Simulation summary

With r2SCAN on HSE06 geometries, we obtain for the Zr self-interstitial in m-zirconium oxide (charge +1, spin 1/2, about C1 symmetry, nucleus: Zr with 7 O at 2.13 to 2.29 Å and 1 Zr at 2.76 Å, 2.76 Å from the atom with the most spin) (remark: hardly checked against measurements for such a metal; much of the isotropic part may be the PAW potential's error; the isotropic part is numerically unsure by about 3 MHz; the orbital term is left out, and may be large; the isotropic part lacks core polarization; in a test radical the isotropic part was over 25% off the all-electron value) a ⁹¹Zr isotropic hyperfine coupling constant of -17.8 MHz.